Calculated properties

When ordered Sc2Te0.5Se2.5 (C2) is calculated with SCAN (remark: doubtful: it includes the strain energy of another functional's geometry), the energy of mixing from Sc2Te3 and Sc2Se3 in the R-3c structure is 16.39 meV/atom.